First-principles data

| Compound | Space group | Method | Compression modulus [GPa] |
|---|---|---|---|
| Ta3LiO8 | #8 | SevenNet-0 (machine-learned potential) | 109 |
| ordered Mg0.5Zn0.25Hg0.25S | #111 | PET-OMat-S (machine-learned potential) | 57 |
| ZnPd2Y3 | #123 | PET-OMat-S (machine-learned potential) | 76 |
| MgY2ScAs | P4/mmm | SevenNet-0 (machine-learned potential) | 49 |
| NbTa2AsSb2 | #38 | PET-OMAD-S (machine-learned potential) | 146 |
| Ag2SrS2 | #164 | HSE06 hybrid DFT | 57 |
| CuNiCo | #99 | EAM (force field) | 158 |
| ZrYO2 | #123 | MACE-MPA-0 (machine-learned potential) | 179 |